gas-phase reaction Zn(NEtMe)2 → Zn(NHMe)(NEtMe) + C2H4 / r2SCAN-D4//PBE0-D3(BJ) (remark: not checked against measurements) / Δ‡H at 298 K (one step): 251.8 kJ/mol
monoclinic indium gallium zinc oxide [P2/m], F–F complex (F_O–F_i), Ga and Zn ordered in rows, charge +2, spin 1, on the O site with 2 Ga and 2 Zn at a mean 1.99 Å, about C1 symmetry, nucleus: In with 6 O at 2.15 to 2.24 Å, 3.08 Å from the atom with the most spin / PBEsol on HSE06 geometries (remark: the defect's images may have set the spin's place) / C_Q(¹¹⁵In): 182 MHz / ∫(ρ↑ − ρ↓) dV over the atom's Voronoi cell: -0.001 electrons